Calculated properties

r²SCAN+rVV10 predicts that the (100) surface of C10H20CaN2O8S2 (space group P-1) (ending in O over H (out of OH), half a plane of H, S, C, H, O (out of OH), 2 H, O, C and H) has a surface energy of 0.32 J/m2. DFT (r2SCAN) gives a (0 0 1)-oriented triclinic ordered Ba0.5Ca0.5O2 surface (space group P-1, no. 2) (outermost layer half a layer of O, subsurface Ba, from the bulk band edges) an electron affinity of 0.30 eV. r²SCAN+U predicts that a (1 0 0)-oriented trirutile Ta2VO6 surface (outermost layer 2 O, subsurface O) has an outer atoms move out from slab middle (O) of 0.13 Å. hybrid DFT (HSE06) predicts that a vacancy on the Si sublattice (V_Si) in tetragonal Zn2GeSiN4 (space group I-4, no. 82) (remark: further charges may be stable) has a transition level above valence band (+4/+2) of 0.56 eV, a transition level below conduction band (+4/+2) of 3.44 eV, a transition level above valence band (+2/+1) of 1.31 eV, a transition level below conduction band (+2/+1) of 2.69 eV, a transition level above valence band (+1/0) of 2.01 eV and a transition level below conduction band (+1/0) of 1.99 eV. DFT (r2SCAN) gives a (01-18)-oriented rhombohedral Ti4CN3 surface (space group R-3m, no. 166) (outermost layer Ti4CN3, subsurface Ti4CN3) a work function of 3.04 eV. DFT (r2SCAN) predicts that a (11-26) slab of rhombohedral Sc2S3 (discandium trisulfide) (space group R-3, no. 148) (outermost layer 2 S, subsurface ScS, from the bulk band edges) has an electron affinity of 4.10 eV. r²SCAN+rVV10 gives a (1 1 0)-oriented tetragonal ordered In0.75Al0.25Sb surface (space group I-42m, no. 121) (outermost layer InAlSb2, subsurface Sb, from the bulk band edges) an electron affinity of 4.25 eV. r²SCAN with HSE06 band edges gives Cl on the S site (Cl_S) in trigonal Li4P2S6 (lithium hexathiohypodiphosphate) (space group P-3m1, no. 164) (6i Wyckoff site with reduced coordinates (0.23, 0.77, 0.24)) a transition level above valence band (+1/0) of 1.78 eV, a transition level below conduction band (+1/0) of 1.94 eV, a transition level above valence band (0/-1) of 2.04 eV and a transition level below conduction band (0/-1) of 1.68 eV.